DFT results

[DFT (PBEsol)] ZB GaN containing 4.17% calcium and 2.08% tantalum (cation basis), stress-free, one quasi-random Ga45Ca2TaN48 cell (remark: not checked against measurements): ΔE vs. wurtzite (B4) = 27.5 meV per formula unit
[r2SCAN+rVV10] NaCl-type Al0.75Sc0.25N with Y substituting 4.17% of the cations, stress-free, one quasi-random Al34Sc12Y2N48 cell (remark: this method missed its lab check): ΔE vs. wurtzite (B4) = 192.4 meV per formula unit
[DFT (LDA)] AlN:Dy (8.33 cat%), layered hexagonal structure with the layers fixed flat, stress-free, one quasi-random Al44Dy4N48 cell (remark: not checked against measurements): ΔE vs. wurtzite (B4) = 180.7 meV per formula unit
[r2SCAN+rVV10] rock salt Al0.75Sc0.25N with B on 8.33% of the cation sites, stress-free, one quasi-random Al32Sc12B4N48 cell (remark: this method missed its lab check): ΔE vs. wurtzite (B4) = 176.9 meV per formula unit
[DFT (PBEsol)] zinc blende AlN with Ca on 16.7% of the cation sites and Si on 16.7% of the cation sites, stress-free, one quasi-random Al32Ca8Si8N48 cell (remark: not checked against measurements): ΔE vs. wurtzite (B4) = 58.6 meV per formula unit
[DFT (PBEsol)] GaN:La (16.7 cat%), layered hexagonal structure with the layers fixed flat, stress-free, one quasi-random Ga40La8N48 cell (remark: not checked against measurements): ΔE vs. wurtzite (B4) = 373.1 meV per formula unit
[r2SCAN+rVV10] zb-GaN:Gd with Gd on 25% of cation sites, stress-free, one quasi-random Ga36Gd12N48 cell (remark: not checked against measurements): ΔE vs. wurtzite (B4) = 74.5 meV per formula unit
[DFT (PBEsol)] hafnium- and carbon-doped cubic rocksalt AlN (4.17% of cation sites and 4.17% of anion sites, respectively), stress-free, one quasi-random Al46Hf2C2N46 cell (remark: the same calculation in r2SCAN+rVV10 missed its lab check): ΔE vs. wurtzite (B4) = 207.2 meV per formula unit
[r2SCAN+rVV10] NaCl-type Al0.75Sc0.25N with La substituting 8.33% of the cations, stress-free, one quasi-random Al32Sc12La4N48 cell (remark: this method missed its lab check): ΔE vs. wurtzite (B4) = 281.4 meV per formula unit
[DFT (LDA)] beryllium- and oxygen-doped cubic rocksalt AlN (4.17% of cation sites and 4.17% of anion sites, respectively), stress-free, one quasi-random Al46Be2N46O2 cell (remark: the same calculation in r2SCAN+rVV10 missed its lab check): ΔE vs. wurtzite (B4) = 203.1 meV per formula unit
[HSE06 on r2SCAN+rVV10 geometries] zinc blende Ga0.75Sc0.25N with O on 12.5% of the anion sites and compensating vacancies on 4.17% of the cation sites, stress-free, one quasi-random Ga34Sc12N42O6 cell (remark: not checked against measurements): ΔE vs. wurtzite (B4) = 59.6 meV per formula unit
[DFT (PBEsol)] zincblende Al0.75Sc0.25N with 12.5% Si and 4.17% charge-compensating vacancies on the cation sublattice, stress-free, one quasi-random Al28Sc12Si6N48 cell (remark: not checked against measurements): ΔE vs. wurtzite (B4) = 81.6 meV per formula unit
[HSE06 on r2SCAN+rVV10 geometries] Ga0.75Sc0.25N:B (4.17 cat%), layered hexagonal structure with the layers fixed flat, stress-free, one quasi-random Ga34Sc12B2N48 cell (remark: not checked against measurements): ΔE vs. wurtzite (B4) = 257.1 meV per formula unit
[HSE06 on r2SCAN+rVV10 geometries] NaCl-type AlN with B substituting 16.7% of the cations, stress-free, one quasi-random Al40B8N48 cell (remark: the same calculation in r2SCAN+rVV10 missed its lab check): ΔE vs. wurtzite (B4) = 428.2 meV per formula unit
[DFT (r2SCAN)] NaCl-type Al0.75Sc0.25N with B substituting 12.5% of the cations, stress-free, one quasi-random Al30Sc12B6N48 cell (remark: the same calculation in r2SCAN+rVV10 missed its lab check): ΔE vs. wurtzite (B4) = 191.3 meV per formula unit
[DFT (PBEsol)] ZB AlN containing 8.33% calcium and 8.33% hafnium (cation basis), stress-free, one quasi-random Al40Ca4Hf4N48 cell (remark: not checked against measurements): ΔE vs. wurtzite (B4) = 57.7 meV per formula unit
[r2SCAN+rVV10] layered hexagonal (held flat) AlN with Mg on 4.17% of the cation sites and Ta on 2.08% of the cation sites, stress-free, one quasi-random Al45Mg2TaN48 cell (remark: not checked against measurements): ΔE vs. wurtzite (B4) = 184.6 meV per formula unit
[DFT (LDA)] zb-GaN:In with In on 16.7% of cation sites, stress-free, one quasi-random Ga40In8N48 cell (remark: not checked against measurements): ΔE vs. wurtzite (B4) = 11.6 meV per formula unit
[HSE06 on r2SCAN+rVV10 geometries] rock salt AlN with Ca on 8.33% of the cation sites and Ta on 4.17% of the cation sites, stress-free, one quasi-random Al42Ca4Ta2N48 cell (remark: the same calculation in r2SCAN+rVV10 missed its lab check): ΔE vs. wurtzite (B4) = 314.4 meV per formula unit
[DFT (r2SCAN)] NaCl-type GaN with Dy substituting 8.33% of the cations, stress-free, one quasi-random Ga44Dy4N48 cell (remark: the same calculation in r2SCAN+rVV10 missed its lab check): ΔE vs. wurtzite (B4) = 811.6 meV per formula unit
[HSE06 on r2SCAN+rVV10 geometries] NaCl-type Ga0.75Sc0.25N with Gd substituting 2.08% of the cations, stress-free, one quasi-random Ga35Sc12GdN48 cell (remark: the same calculation in r2SCAN+rVV10 missed its lab check): ΔE vs. wurtzite (B4) = 527.9 meV per formula unit
[HSE06 on r2SCAN+rVV10 geometries] NaCl-type AlN with 4.17% Ca and 4.17% Si substitution on the cation sublattice, stress-free, one quasi-random Al44Ca2Si2N48 cell (remark: the same calculation in r2SCAN+rVV10 missed its lab check): ΔE vs. wurtzite (B4) = 342.3 meV per formula unit
[DFT (LDA)] GaN:Li,Nb (8.33 and 8.33 cat%, respectively), layered hexagonal structure with the layers fixed flat, stress-free, one quasi-random Ga40Li4Nb4N48 cell (remark: not checked against measurements): ΔE vs. wurtzite (B4) = 253.7 meV per formula unit
[DFT (LDA)] NaCl-type GaN with 33.3% Zn and 16.7% Ta substitution on the cation sublattice, stress-free, one quasi-random Ga24Zn16Ta8N48 cell (remark: the same calculation in r2SCAN+rVV10 missed its lab check): ΔE vs. wurtzite (B4) = 454.5 meV per formula unit